Computed values

According to MVS, the (110) surface of ThNiSi [I41md] (7.1 Å film) has a calculated band gap of 0.00 eV. At the HSE06 hybrid DFT level, monoclinic Na2Cu2ZrS4(001) [C2/m, No. 12] (6.5 Å thick) shows a calculated band gap of 1.04 eV. At the HISS+SOC level, orthorhombic NaCa3Bi2H(100) [Immm, No. 71] (4.6 Å thick) shows a calculated band gap of 1.24 eV. At the HSE12 level, cubic Cs2KCrBr6(110) [Fm-3m, No. 225] (7.9 Å thick) shows a calculated band gap of 3.42 eV. At the GGA-PBEsol level, trigonal TaWN(10-10) [P31m, No. 157] (9.0 Å thick) shows a calculated band gap of 0.00 eV. At the HSE06 hybrid DFT level, monoclinic In4AlN5(010) [Cm, No. 8] (6.9 Å thick) shows a calculated band gap of 1.52 eV. At the HSE06 hybrid DFT level, orthorhombic BeZnMg6S8 [Amm2, No. 38] shows a calculated band gap of 4.43 eV. According to HSE06 hybrid DFT, the (10-10) surface of GdAuSn [P63mc] (12.1 Å film) has a calculated band gap of 0.00 eV. According to rMS-RPBEl, a (001) film of YScSb2 (about 8 Å thick ({110} on the underlying cubic axes)) has a calculated band gap of 0.00 eV. At the sX-LDA level, the (100) surface of CsAg3Se2 [C2/m] (22.8 Å film) shows a calculated band gap of 0.72 eV. At the HSE06 hybrid DFT level, the (110) surface of Y3Au2Ga [P4/mmm] (10.0 Å film) shows a calculated band gap of 0.00 eV. According to r2SCAN meta-GGA, tetragonal CaMg2Au3 [P4/mmm, No. 123] has a calculated band gap of 0.00 eV.